Ag₃InGa₂Se₆ in I4̄, tetragonal by r²SCAN+rVV10 -> lattice thermal conductivity along a at 300 K by the Boltzmann equation in r2SCAN 0.51 W/(m K), lattice thermal conductivity along b at 300 K by the Boltzmann equation in r2SCAN 0.51 W/(m K), lattice thermal conductivity along c at 300 K by the Boltzmann equation in r2SCAN 0.43 W/(m K), free path beyond which half of the heat is carried at 300 K by the Boltzmann equation in r2SCAN 3.0 nm, mean lattice thermal conductivity with one isotope of each element at 300 K by the Boltzmann equation in r2SCAN 0.48 W/(m K), share of the heat-carrying phonons' scattering that is by four-phonon collisions at 300 K by the Boltzmann equation in r2SCAN 32.0 %
Na₁₂HfO₆ in R3̄, rhombohedral by r²SCAN, from the optical spectrum -> plasma energy of the free electrons 1.82 eV
(112̄0)-oriented CsLaCd₂Te₂S₂ surface in R3̄m, rhombohedral by r²SCAN+rVV10 -> surface energy 0.45 J/m²
(31̄2̄1)-oriented Cs₂PbGe surface in R3, rhombohedral by r2SCAN meta-GGA (remark: perhaps lowered by a distortion) -> surface energy 0.23 J/m²
CuZn₂GaS₄ in I4̄, tetragonal by r²SCAN+rVV10 -> net magnetic moment 0.00 μB per atom
Fe8NiRh3 in P4/mmm, (112) surface by r2SCAN meta-GGA -> surface energy 2.37 J/m²
In₃Se₂ in R3̄m, rhombohedral by r2SCAN meta-GGA -> phonon-limited resistivity at 300 K along the best direction in r2SCAN, with any correction for spin-orbit coupling 41.48 μΩ cm
Zn₃ZrTi₂N₆ in Pna2₁, orthorhombic by r²SCANh, of the electrons alone, at long wavelengths -> birefringence 0.071, refractive index 2.569
Sc₆TeO₁₂ in R3̄, rhombohedral by r2SCAN meta-GGA -> shear modulus 35.8 GPa, Young's modulus 97.2 GPa
InZr2Te4 in P2/m by r²SCAN+rVV10 -> volume 33.0 Å³ per atom
Y₂MoRu₃ in R3̄m, rhombohedral by r2SCAN meta-GGA -> shear modulus 47 GPa, Young's modulus 130 GPa
Y2W3O12 in R-3c by r2SCAN meta-GGA -> net magnetic moment 0.00 μB per atom
ReGaGe in I4mm by r2SCAN meta-GGA -> shear modulus 157 GPa, Young's modulus 374 GPa
ScSbO₄ in P2₁/c, monoclinic by DD-r²SCANH with spin-orbit coupling -> calculated band gap 5.17 eV
K₂LiAgTeSe in P4/nmm, tetragonal by r2SCAN meta-GGA -> calculated band gap 1.52 eV
CuScTe₂ in P3m1, trigonal, temperature: 300, mass of: Cu, mass: 107.9 by Boltzmann equation in r²SCAN, with Cu's mass set to 107.9 -> share of the lattice thermal conductivity that is tunnelling between modes at 300 K by the Boltzmann equation in r2SCAN, with one element's mass changed 3.29 %, share of the heat-carrying phonons' scattering that is by four-phonon collisions at 300 K by the Boltzmann equation in r2SCAN, with one element's mass changed 12.8 %, free path beyond which half of the heat is carried at 300 K by the Boltzmann equation in r2SCAN, with one element's mass changed 67.5 nm, lattice thermal conductivity along a at 300 K by the Boltzmann equation in r2SCAN, with one element's mass changed 3.05 W/(m K), lattice thermal conductivity along b at 300 K by the Boltzmann equation in r2SCAN, with one element's mass changed 3.05 W/(m K), lattice thermal conductivity along c at 300 K by the Boltzmann equation in r2SCAN, with one element's mass changed 2.43 W/(m K)